Computed values

According to r2SCAN, Nb<sub>2</sub>MnRh<sub>9</sub> (space group P4/mmm, no. 123) has a n(Nb 4d) per atom summed over filled states of 4.0, an occupied Nb 4d band center relative to the Fermi level of -3.21 eV, a n(Mn 3d) per atom summed over filled states of 5.5, an occupied Mn 3d band center relative to the Fermi level of -2.82 eV, a n(Rh 4d) per atom summed over filled states of 8.2 and an occupied Rh 4d band center relative to the Fermi level of -2.91 eV.
According to r2SCAN+rVV10, Tl2PrPmSe4 (space group P2/m) has an out-of-plane hole effective mass (⊥ ab) of 0.19 m_e, a hole effective mass along the b axis of 0.38 m_e and an effective mass of holes in the a direction of 0.38 m_e.
At the r2SCAN level, Er(IO<sub>3</sub>)<sub>3</sub> (space group P2<sub>1</sub>/c, no. 14) shows a C<sub>46</sub> of -1.5 GPa.
At the r2SCAN+U level, NaLi<sub>3</sub>NiTeO<sub>6</sub> (space group C2, no. 5) shows a principal EFG component V<sub>zz</sub> at the Na site of 0.70 ×10²¹ V/m², an EFG asymmetry (Na) of 0.46, a Na NQCC (absolute value) of 1.76 MHz, a highest ν<sub>NQR</sub>(Na) of 0.912 MHz, a principal EFG component V<sub>zz</sub> at the Ni site of 1.09 ×10²¹ V/m² and an EFG asymmetry (Ni) of 0.32.
At the r2SCAN level, Ni<sub>4</sub>Rh<sub>4</sub>Ga (space group I4/mmm, no. 139) shows a site-projected magnetic moment of Ni of 0.68 Bohr magnetons and a site-projected magnetic moment of Rh of 0.48 Bohr magnetons.
At the r2SCAN+U level, MnW<sub>3</sub>(PO<sub>4</sub>)<sub>6</sub> (space group R3, no. 146) shows a n(O 2p) per atom summed over filled states of 5.0 and a VBM-referenced center of mass of the occupied O 2p partial DOS of -5.14 eV.
According to r2SCAN+rVV10, Ba<sub>4</sub>GeBr<sub>3</sub> (space group P2/c, no. 13) has a (ρλ)_max (worst transport axis) of 46.8 ×10⁻¹⁶ Ω m².
According to r2SCAN+rVV10 shifted to the HSE06 gap, Rb<sub>3</sub>OBr (space group Pnma, no. 62) has a refractive index n<sub>a</sub> at 589 nm of 1.79, a n (E ∥ b, λ = 589 nm) of 1.76 and a refractive index for 589 nm light polarised parallel to the c-axis of 1.81.
At the r2SCAN level, Al2SbO6 (space group P42/mnm) shows a modulus of elasticity in shear of 111 GPa, a Young's modulus of 285 GPa, a Poisson's ratio (μ) of 0.28, a mass per unit volume of 5.09 g/cm³, a bulk modulus B of 219 GPa and a universal anisotropic index of 1.3.
At the r2SCAN+rVV10 shifted to the HSE06 gap level, Na2(NH3)2B12H12 (space group P-3m1) shows a direct absorption edge (α = 1 μm⁻¹) of 6.98 eV, a calculated onset–gap separation (E<sub>onset</sub> − E<sub>gap</sub>) of 0.42 eV, a direct absorption edge (α = 10 μm⁻¹) of 7.71 eV, an absorption coefficient at 589 nm from direct transitions of 0.00 per μm and an ideal solar cell efficiency for a 0.5 μm thick absorber with direct absorption only of 0.0 %.
According to r2SCAN, KLiPa<sub>2</sub>S<sub>5</sub> (space group I4/mcm, no. 140) has an average electron effective mass of 7.70 m_e.
According to r2SCAN, MgPtAl<sub>3</sub> (space group Pnma, no. 62) has a distance between the nearest platinum and aluminum atoms of 2.48 Å and a distance between the nearest magnesium and platinum atoms of 2.80 Å.
At the r2SCAN level, Ru<sub>2</sub>VGa (space group P4/mmm, no. 123) shows a principal EFG component V<sub>zz</sub> at the Ru site of -3.70 ×10²¹ V/m², an EFG asymmetry (Ru) of 0.00, a Ru NQCC (absolute value) of 41.2 MHz, a highest ν<sub>NQR</sub>(Ru) of 12.3 MHz, a principal EFG component V<sub>zz</sub> at the V site of 2.00 ×10²¹ V/m² and an EFG asymmetry (V) of 0.00.
At the r2SCAN with spin–orbit coupling level, SrLaCuS3 (space group Pnma) shows a valence-band spin splitting of 0.00 meV, a spin-splitting coefficient α<sub>VB</sub> of 0.00 eV Å, a conduction-electron spin splitting of 0.00 meV and a k-linear conduction-band spin-splitting coefficient of 0.00 eV Å.
According to r2SCAN shifted to the HSE06 gap, Na<sub>6</sub>GaF<sub>12</sub> (space group R-3, no. 148) has a direct absorption edge (α = 1 μm⁻¹) of 3.68 eV, a calculated onset–gap separation (E<sub>onset</sub> − E<sub>gap</sub>) of 0.54 eV, a direct absorption edge (α = 10 μm⁻¹) of 4.17 eV, an absorption coefficient at 589 nm from direct transitions of 0.00 per μm and an ideal solar cell efficiency for a 0.5 μm thick absorber with direct absorption only of 1.0 %.
At the r2SCAN+rVV10 shifted to the HSE06 gap level, C<sub>10</sub>H<sub>12</sub>N<sub>4</sub>O<sub>5</sub>S (space group P1, no. 1) shows a direct absorption edge (α = 1 μm⁻¹) of 4.27 eV, a calculated onset–gap separation (E<sub>onset</sub> − E<sub>gap</sub>) of 0.10 eV, a direct absorption edge (α = 10 μm⁻¹) of 4.27 eV, an absorption coefficient at 589 nm from direct transitions of 0.00 per μm and an ideal solar cell efficiency for a 0.5 μm thick absorber with direct absorption only of 0.0 %.